Calculated properties

## aluminium in Fm-3m, no. 225
LDA results
density of states N(E) averaged over approximately E<sub>F</sub> ± 0.2 eV: 0.385 states/eV per atom
⟨v<sub>F</sub>⟩: 15.06 10⁵ m/s

## iron palladium in P6<sub>3</sub>/mmc, no. 194
PBEsol results
density of states N(E) averaged over approximately E<sub>F</sub> ± 0.2 eV: 0.796 states/eV per atom
⟨v<sub>F</sub>⟩: 3.616 10⁵ m/s
spin polarization near the Fermi level: -63.15 %
largest on-site spin moment: 2.823 μ_B
Voigt–Reuss–Hill shear modulus: 79.88 GPa
Young's modulus E in the Hill approximation: 210.2 GPa
experimental value: FePd (P4/mmm): ordered moment = 2.9 μB (for Fe, neutron diffraction)

## hcp palladium, (0001) surface plane, 13.7 Å thick layer
PBE results
density of states N(E) averaged over approximately E<sub>F</sub> ± 0.2 eV: 2.383 states/eV per atom

## dimanganese antimonide in P4/nmm, no. 129
LDA results
remark: not the ground state
density of states N(E) averaged over approximately E<sub>F</sub> ± 0.2 eV: 0.990 states/eV per atom
spin polarization near the Fermi level: -9.49 %
largest on-site spin moment: 3.004 μ_B
experimental value: ordered moment = 2.13 μB (Cu2Sb type, for Mn, Mn I site)

## B20-type rhodium monogermanide, (001) surface plane, 4.8 Å thick layer
PBE results
remark: doubtful
density of states N(E) averaged over approximately E<sub>F</sub> ± 0.2 eV: 0.386 states/eV per atom

## B2 YIr in Pm-3m, no. 221, (110) surface plane, 9.6 Å thick layer
LDA results
remark: doubtful
density of states N(E) averaged over approximately E<sub>F</sub> ± 0.2 eV: 0.529 states/eV per atom

## Pt<sub>2</sub>GeSi in Pmn2<sub>1</sub>, no. 31, (100) surface plane, 5.4 Å thick layer
PBEsol results
remark: doubtful
density of states N(E) averaged over approximately E<sub>F</sub> ± 0.2 eV: 0.450 states/eV per atom

## RhAsI in P3m1, no. 156, free-standing 2D crystal, N = 3 layers
PBE+D3(BJ) results
density of states N(E) averaged over approximately E<sub>F</sub> ± 0.2 eV: 0.566 states/eV per atom

## FeB-type titanium monosilicide, (100) surface plane, 9.8 Å thick layer
PBE results
density of states N(E) averaged over approximately E<sub>F</sub> ± 0.2 eV: 0.577 states/eV per atom

## vanadium metal in Im-3m, no. 229, (311) surface plane, 6.8 Å thick layer
PBEsol results
density of states N(E) averaged over approximately E<sub>F</sub> ± 0.2 eV: 1.554 states/eV per atom

## hexagonal tungsten mononitride in P-6m2, no. 187, (11-20) surface plane, 7.1 Å thick layer
PBEsol results
density of states N(E) averaged over approximately E<sub>F</sub> ± 0.2 eV: 0.627 states/eV per atom

## LiAl<sub>3</sub> in I4/mmm, no. 139, (100) surface plane, 12.1 Å thick layer
r²SCAN results
density of states N(E) averaged over approximately E<sub>F</sub> ± 0.2 eV: 0.339 states/eV per atom

## corundum-type dititanium trioxide in R-3c, no. 167
r²SCAN results
remark: doubtful
density of states N(E) averaged over approximately E<sub>F</sub> ± 0.2 eV: 0.274 states/eV per atom

## NiCu<sub>3</sub> in Pmmm, no. 47, (110) surface plane, 6.1 Å thick layer
PBEsol results
remark: doubtful
density of states N(E) averaged over approximately E<sub>F</sub> ± 0.2 eV: 0.479 states/eV per atom

## TaTiO<sub>4</sub> in Cmmm, no. 65
PBE results
density of states N(E) averaged over approximately E<sub>F</sub> ± 0.2 eV: 0.522 states/eV per atom
spin polarization near the Fermi level: 58.89 %
largest on-site spin moment: 0.400 μ_B

## vanadium(IV) sulfide in R-3m, no. 166
LDA results
density of states N(E) averaged over approximately E<sub>F</sub> ± 0.2 eV: 0.703 states/eV per atom
⟨v<sub>F</sub>⟩: 3.270 10⁵ m/s

## CoFe in Pm-3m
AM05 results
remark: doubtful
density of states N(E) averaged over approximately E<sub>F</sub> ± 0.2 eV: 3.336 states/eV per atom
⟨v<sub>F</sub>⟩: 1.635 10⁵ m/s

## BiPd in P6<sub>3</sub>/mmc, no. 194, (11-20) surface plane, 13.0 Å thick layer
PW91 results
density of states N(E) averaged over approximately E<sub>F</sub> ± 0.2 eV: 0.572 states/eV per atom

## CuZnAl<sub>4</sub> in I422, no. 97
PBE results
density of states N(E) averaged over approximately E<sub>F</sub> ± 0.2 eV: 0.282 states/eV per atom

## Sc<sub>3</sub>CoC<sub>4</sub> in Immm, no. 71
LDA results
density of states N(E) averaged over approximately E<sub>F</sub> ± 0.2 eV: 0.398 states/eV per atom

## Ti2PbBiO6 in R3, sheet, 2 layers
rVV10 results
density of states N(E) averaged over approximately E<sub>F</sub> ± 0.2 eV: 0.171 states/eV per atom

## NaTl in Fd-3m, (001) surface, 13.4 Å film
PBE results
remark: doubtful
density of states N(E) averaged over approximately E<sub>F</sub> ± 0.2 eV: 0.572 states/eV per atom

## PdNiGeSi, (100) thin film, thickness ≈ 8 Å, indices referred to the ordered cell, Pt substituted for the outermost Ge
PBEsol results
density of states N(E) averaged over approximately E<sub>F</sub> ± 0.2 eV: 0.535 states/eV per atom

## RuCoAl<sub>2</sub> in P4/mmm, no. 123, (110) surface plane, 8.2 Å thick layer
PBE results
density of states N(E) averaged over approximately E<sub>F</sub> ± 0.2 eV: 0.929 states/eV per atom